Task: estimate the AM05 result for CaPbO2S in P4mm, tetragonal.
Answer: mean atomic volume 18.6 A^3/atom

Task: estimate the r2SCAN+D4 result for Cs3AgAuCl2Br3 in I4mm.
Answer: effective mass of electrons 0.44 mₑ

Q: What does r2SCAN+D4 give for In3Ga2P3As2 in Imm2, orthorhombic ((001) plane strained biaxially by +2%)?
A: The total energy per atom referenced to zero strain is 6.030 meV per atom and the half-trace of the in-plane stress tensor (compression negative) is 1.947 GPa.

Task: estimate the GGA-PBEsol result for MgCdSe2 in P-4m2, tetragonal ((100) plane strained biaxially by +1.5%, remaining dimensions unchanged).
Answer: total energy per atom referenced to zero strain 4.106 meV per atom and half-trace of the in-plane stress tensor (compression negative) 1.570 GPa

Task: estimate the GGA-PBEsol result for strontium peroxide (SrO2) in Pa-3, cubic.
Answer: total (electronic + ionic) dielectric constant 12.8

Task: estimate the Stillinger-Weber (force field) result for HgZn3Se2Te2 in Pm, monoclinic.
Answer: mean atomic volume 26.8 A^3/atom

Task: estimate the optB88-vdW result for Cu2RuBr6 in R-3, rhombohedral.
Answer: largest single-site spin moment (m_max) 0.739 μ_B

Task: estimate the BEEF-vdW result for FeSi-type chromium monogermanide.
Answer: electronic density of states near the Fermi level (within about 0.2 eV) 0.933 states/eV per atom, spin polarization near E_F 42.48 % and largest single-site spin moment (m_max) 1.026 μ_B

Task: estimate the GGA-PBEsol result for Zr3In in Pmmm, orthorhombic.
Answer: bulk modulus 101 GPa

Task: estimate the rev-vdW-DF2 result for Ag3Y6Al2In in Immm.
Answer: electronic density of states near the Fermi level (within about 0.4 eV) 0.792 states/eV per atom

Q: What does PBEsol+DMFT give for GeNb2GaSb2 in P-4m2, tetragonal?
A: The highest long-lived on-site d-electron moment in the paramagnetic (PM) phase is 0.093 μ_B, the maximum instantaneous local moment of a d shell is 1.737 μ_B and the m*/m_band is 1.095.

Q: What does HISS give for NiAuTe in P4/nmm, tetragonal?
A: The theoretical VBM–CBM gap is 0.00 eV.